DFT results

* cubic InCa (space group Pm-3m): HSE12s+SOC theoretical E_g 0.0 eV
* HgF2 (space group Pnma): GW (G0W0@HSE06) theoretical E_g 3.4 eV